Calculated properties

Formula; Case; Functional; Shortest Cl(adsorbate)-Ru(surface) bond length [Å]
chlorine atom bound to the bare ruthenium(10-10) surface; areal density of adsorbates: 1.09 nm⁻²; vdW-DF2; 2.49